Simulation summary

Formula	Symmetry	System	Theory	Result
ordered ZrSSe0.5Te0.5	-	free-standing 2D crystal	RPBE	electron affinity χ 5.3 eV
ordered Zn0.5Cd0.5Se0.5Te0.5	Pmm2, No. 25	-	HSEsol	calculated direct gap Eg,dir 1.464 eV